Simulation summary

Ga2AlP2As in Imm2, orthorhombic, +3% biaxial strain in the (010) plane by PET-OMAD-S (machine-learned potential) -> mean lattice thermal conductivity at 300 K 26.67 W/(m K), mean lattice thermal conductivity at 300 K with a single isotope of each element 27.17 W/(m K)